zinc-blende ZnSe (space group F-43m), P on Zn's site, charge +1 by r²SCAN => P–Se interatomic distance (4 closest Se neighbours) 2.53 Å, P–Se bond-stretching force constant (4 nearest Se neighbours) 2.0 eV/Å²